DFT results

Q: What does DFT-PBE give for a Cd-for-In substitution (Cd_In) in a sheet of ordered In0.5Ga0.5O (25% Cd doping)?
A: The height difference Δz between the highest and lowest atoms is 5.300 angstrom, the mean distance between the dopant and its 3 nearest neighbours is 2.105 angstrom and the relative change in area per atom is 0.696 %.

Task: estimate the DFT-PBEsol result for a thin (110)-oriented layer of AuCu (thickness ≈ 10 Å, Ni substituted for the outermost Au) (remark: doubtful).
Answer: height difference Δz between the highest and lowest atoms 7.674 angstrom